According to DFT-HSE06, Ge_P (site 2 of 5) in Ga₂In₄P₅As (Cm) (1 in 15) has a substitution energy of 1.97 eV.
At the DFT-PBEsol level, Hf_Ca in Ti₂CaO₄ (Cmcm) (1 in 6) (remark: doubtful: two programs disagree under PBEsol) shows a substitution energy of 1.89 eV.